Q: What does r²SCAN+rVV10 give for hydroxylated α-Al2O3(1-102), with 4.1 terminal OH and 4.1 bridging OH per nm², after replacing 8.2 OH per nm² by F (1.22 nm² cell) (remark: a rebuilt layer, which a real surface needn't reach; from a provisional projection; the starting surface has a lower form)?
A: The mean ICOHP of the intact back bonds to O before the modification (lifted surface Al bonded to 3 F of the added atoms) is -4.45 eV and the mean ICOHP of the intact back bonds to O after the modification (lifted surface Al bonded to 3 F of the added atoms) is -6.30 eV.